At the r2SCAN level, AsSc4SeTe2 (space group P2/m) shows an electrons per atom (filled shells, Sc 3d) of 1.9, a band centre from the Fermi level (filled shells, Sc 3d) of -2.91 eV, an electrons per atom (filled shells, As 4s) of 1.6, a band centre from the Fermi level (filled shells, As 4s) of -11.78 eV, an electrons per atom (filled shells, As 4p) of 4.1 and a band centre from the Fermi level (filled shells, As 4p) of -3.66 eV.
According to r2SCAN+U, Ag2FeO6Te (space group P21/c) has an electrons per atom (filled shells, Te 5p) of 1.2, a band centre from the Fermi level (filled shells, Te 5p) of -6.60 eV, an electrons per atom (filled shells, O 2p) of 5.1 and a band centre from the Fermi level (filled shells, O 2p) of -3.60 eV.
At the r2SCAN level, CeFeRhSi2 (space group I-4m2) shows an electrons per atom (filled shells, Ce 5d) of 2.4, a band centre from the Fermi level (filled shells, Ce 5d) of -2.79 eV, an electrons per atom (filled shells, Ce 4f) of 1.1, a band centre from the Fermi level (filled shells, Ce 4f) of -0.49 eV, an electrons per atom (filled shells, Fe 3d) of 6.9 and a band centre from the Fermi level (filled shells, Fe 3d) of -1.80 eV.
According to r2SCAN, CGeMn3 (space group Cmcm) has an electrons per atom (filled shells, C 2p) of 3.5 and a band centre from the Fermi level (filled shells, C 2p) of -4.98 eV.